Computed values

Task: estimate the HSE06 on r²SCAN geometries result for an O atom (bonded to 1 In, 1 Ga and 1 Zn; to 2 In, 1 Ga and 1 Zn without the defect; 3.01 Å from the defect) at an O vacancy (charge +2; the missing O was bonded to 3 In; nearest metals In at 2.5 Å, In at 2.6 Å, In at 3.0 Å, Zn at 3.2 Å and Zn at 3.4 Å) in amorphous In-Ga-Zn oxide (In:Ga:Zn = 3:1:2) (remark: such values missed their lab check; a learned potential made the glass).
Answer: ¹⁷O quadrupolar coupling constant C_Q 4.57 MHz

Q: What does r²SCAN+rVV10//rev-vdW-DF2 give for the CH3C(C)(CH3)NH2* fragmentation step giving CH3C(C)CH3* + NH2* on an W(110) slab (remark: not checked against measurements)?
A: The ΔE of reaction with adsorbates at infinite separation is -0.58 eV.

Task: estimate the transition-state theory with Eckart tunneling on ωB97M-V//ωB97X-D3(BJ) result for the bimolecular gas-phase exchange SnH2(CH3)2 + AlH3 → SnH3(CH3) + AlH2(CH3) (remark: not checked against measurements).
Answer: log10 of the high-pressure-limit rate constant (cm³ molecule⁻¹ s⁻¹) at 100 °C -19.2, log10 of the high-pressure-limit rate constant (cm³ molecule⁻¹ s⁻¹) at 200 °C -18.1, log10 of the high-pressure-limit rate constant (cm³ molecule⁻¹ s⁻¹) at 300 °C -17.3 and log10 of the high-pressure-limit rate constant (cm³ molecule⁻¹ s⁻¹) at 400 °C -16.7

Q: What does rev-vdW-DF2 give for the band of the rock of NH2 bonded to two Hf (one mode per cell) at the reacting site after the step N-H* + MoO2Cl2 → N-MoO2Cl* + HCl on m-HfO2(001), aminated, with bridging NH2 and bridging OH densities of 3.8 and 3.8 per nm² respectively (1.1 nm² cell) (remark: such values missed their lab check in r2SCAN+rVV10; the product may have lower forms)?
A: The band position (harmonic approximation) is 564 cm⁻¹.

Q: What does rev-vdW-DF2 give for I abstraction from CH3CH2I* forming C2H5* and I* on Ru(0001) functionalized with 2.5 acac per nm² (1.59 nm² cell, acac: acetylacetonate) (remark: not checked against measurements)?
A: The ΔE of reaction with adsorbates at infinite separation is -0.76 eV.

Q: What does DFT-r2SCAN give for a Ga atom (bonded to 4 O; 3.70 Å from the defect) at an O vacancy (charge +2; the missing O was bonded to 3 Ga; nearest metals Ga at 2.4 Å, Ga at 2.7 Å, Ga at 2.9 Å, Ga at 3.3 Å and Ga at 3.5 Å) in amorphous phase of In-Ga-Zn-O with 1:4:1 cation stoichiometry (remark: such values missed their lab check; a learned potential made the glass; the sign means little, as η is near 1)?
A: The ⁷¹Ga NMR quadrupolar coupling parameter C_Q is -15.0 MHz and the asymmetry parameter of the nuclear quadrupole interaction is 0.94.

Task: estimate the r²SCAN on r²SCAN+rVV10 geometries result for the 180° domain wall on (010) in polar orthorhombic (Pca21) Hf0.833Y0.083Nb0.083O2 (with the tetragonal pattern kept and the polar layers in register, one random arrangement of 216 sites) (remark: not checked against measurements; a lower form on the path isn't counted).
Answer: domain wall energy per unit area 325 mJ/m²

Q: What does DFT-r2SCAN give for HfO2 (polar orthorhombic, No. 29) doped with Mg and Nb on 3.12% and 6.25% of the cation sites respectively (stress-free, one quasi-random Hf29Nb2MgO64 cell) (remark: not checked against measurements)?
A: The a-axis length is 5.242 Å, the cell parameter b is 5.016 Å and the lattice constant c is 5.051 Å.

Task: estimate the DFT-HSE06 result for silver on the germanium site (AgGe) in rutile germania (charge 0, spin 1/2, about D2h symmetry, nucleus: Ag with 6 O at 1.96 to 2.05 Å, part of the defect and with the most spin) (remark: transition-metal guests' couplings missed their lab check; the orbital term is left out, and may be large).
Answer: anisotropic ¹⁰⁷Ag hyperfine constant b (A∥ = a + 2b) -29.3 MHz

Q: What does r²SCAN molecular dynamics give for one impact of a neutral 25 eV Ar atom on α-quartz SiO2(0001) with 9.7 geminal silanols per nm² after 9.7 OH per nm² were exchanged for Cl (incident along the normal, on a line that passes 1.93 Å from Cl 0.7 Å above the top and 0.54 Å from O 1.4 Å below the top, slab at 0 K, at the moment of the greatest force on the projectile) (remark: the total energy wasn't well conserved; one trajectory, not a mean)?
A: The kinetic energy of the projectile is 9.57 eV.

Q: What does r²SCAN on r²SCAN+rVV10 geometries give for a surface F atom (bonded to Si, and to Hf of the adsorbate; 0.1 Å below the adsorbate-free surface's top heavy atom) beside intact adsorbed HfF4 on β-Si3N4(0001) carrying 6.0 F nm⁻² and 6.0 NH nm⁻² (coverage 0.67 per nm²)?
A: The atoms-in-molecules (AIM) charge on F in the ground state is -0.86 e and the final-state Bader charge of F, including the core-hole charge is -0.07 e.

Task: estimate the r²SCAN-D4/SMD//B3LYP-D4 result for the reaction of NH3 with Al(OH)2(H2O)–NHAl(OH)2(H2O) (model compound for AlN) that cleaves the Al–N linkage in aqueous solution (3 further explicit waters, etchant at 1 mol/L, a path on which the metal first binds the new group) (remark: this method missed its lab check; the change with temperature is unreliable; the metal has fewer neighbors than in many solids, so may react far more easily than its film; the metal may hold too few waters; ωB97M-V's barriers on metals are below measured ones; forms with a further bridge, which can be much lower, were left out).
Answer: log10 k (Eyring, per bond, k in s⁻¹, 80 °C, 1 M etchant) 4.0